Computed values

orthorhombic AgAl$_{5}$MoNb in Pmm2; DFT (PBEsol) (remark: without LO-TO splitting); maximum zone-center phonon frequency (no LO-TO splitting): 375 1/cm
monoclinic HfO$_{4}$Zn$_{2}$ in C2/m; MACE-MPA-0 (machine-learned potential); volume: 13 Å^3/atom
tetragonal IrRh$_{2}$Sb in I4/mmm, cell parameters taken from Rh$_{2}$CoSb; DFT (PBEsol) (remark: without LO-TO splitting); maximum zone-center phonon frequency (no LO-TO splitting): 243 1/cm
rhombohedral Ag$_{2}$Cl$_{6}$PbSr in R$\bar{3}$, under 4.5 GPa pressure; DFT (r2SCAN) (remark: without LO-TO splitting); maximum zone-center phonon frequency (no LO-TO splitting): 259 1/cm
monoclinic C$_{3}$Cd$_{2}$N$_{6}$Zn in C2/m, (010) in-plane biaxial strain of +2%, no out-of-plane cell relaxation; DFT (r2SCAN) (remark: without LO-TO splitting); maximum zone-center phonon frequency (no LO-TO splitting): 2013 1/cm
tetragonal Ge$_{4}$Ti$_{4}$V$_{3}$Zr in I$\bar{4}$2m; DFT (PBEsol); DOS within ~0.4 eV of E$_{F}$: 0.715 states/eV per atom; Hill shear modulus: 46.73 GPa; E$_{VRH}$: 127.0 GPa; largest normal-mode wavenumber at the simulation cell's Brillouin-zone center: 350.3 1/cm; Poisson's ratio (Voigt–Reuss–Hill average): 0.359; longitudinal sound speed in the polycrystalline material: 5.721 km s⁻¹
rhombohedral Cd$_{2}$Mg$_{2}$Te$_{5}$Zn in R3m; DFT (PBEsol); computed band gap: 1.0 eV
rhombohedral CuNi$_{2}$PdSc$_{4}$ in R$\bar{3}$m, +1.5% shear deformation between [0001] and [1$\bar{1}$00]; DFT (PBEsol); DOS within ~0.2 eV of E$_{F}$: 0.658 states/eV per atom; strain-induced change in total energy: 0.549 meV per atom; τ$_{shear}$: 0.721 GPa